Compound & Space group & Case & Functional & Result \\
\hline
NaEr4Ge4 & Pnma & (101) surface & r2SCAN meta-GGA & work function 3.56 eV \\
B1 YSe & - & - & r²SCAN with the coupling to phonons & Sommerfeld coefficient γ in r2SCAN, with any correction for spin-orbit coupling 4.60 mJ/(mol K²) \\
MnNi$_3$Ga(151) & Cmmm & - & r2SCAN meta-GGA & surface energy 1.83 J/m2 \\
orthorhombic Co3DySi2 & Imma & - & r2SCAN meta-GGA & energy of formation -0.62 eV/atom \\
2H-TaSe2 & P63/mmc & - & rev-vdW-DF2 & energy of formation -0.81 eV/atom \\
BiCuO$_2$ & P2$_1$/m & - & HSE06 hybrid DFT & theoretical band gap 1.82 eV \\
Al$_6$C$_3$N$_2$ & R$\bar{3}$m & temperature: 300 & r2SCAN meta-GGA & lattice thermal conductivity along c at 300 K by the Boltzmann equation in r2SCAN 22.23 W/(m K) \\
CaBe$_2$N$_2$ & I4/mcm & - & r2SCAN meta-GGA & theoretical band gap 2.91 eV \\
Na$_{17}$Fe$_5$O$_{16}$ & Cm & - & r²SCAN+U & density 2.86 g/cm³; energy above competing phases 19 meV/atom \\
RbY$_3$Te$_4$ & P6$_3$/mmc & - & r²SCAN+rVV10 & density 5.49 g/cm³; energy above competing phases 19 meV/atom; cohesive energy 4.58 eV/atom; states at Fermi level 0.42 per eV per atom \\
CaBi4S7 & Cm & - & BSE on r²SCAN & linear dichroism of the S K edge 0.14 Mb; depth of the S K edge's first peak under the conduction band by the Bethe-Salpeter equation -0.9 eV \\
Zn2GeS4 & I-4 & - & HSE06 with spin-orbit coupling where it matters, at 300 K & density-of-states mass of the electrons in HSE06 0.27 mₑ \\
TcIr$_3$ & P6$_3$/mmc & - & r2SCAN meta-GGA & volume 14.1 Å³/atom \\
spinel MgSc$_2$Te$_4$ & - & - & r2SCAN meta-GGA & density 4.67 g/cm³; energy above competing phases 4 meV/atom; cohesive energy 4.02 eV/atom \\
Ba$_2$Ni$_5$Si$_4$ & C2/m & - & r2SCAN meta-GGA & energy of formation -0.55 eV/atom \\
Ca$_3$Zn(010) & Cmcm & - & r2SCAN meta-GGA & work function 2.86 eV \\